DFT results

r²SCAN+rVV10 gives a surface Ti atom (bonded to 5 N, and to O of the adsorbate; 0.1 Å below the adsorbate-free surface's top heavy atom; one of 4 alike) beside intact adsorbed Mo(CO)6 on pristine TiN(100) (coverage 0.86 × 10¹⁴ cm⁻²) a shortest bond length Ti-N of 2.04 Å, a longest bond length Ti-N of 2.12 Å and a bond length Ti-O (to the adsorbate) of 2.45 Å.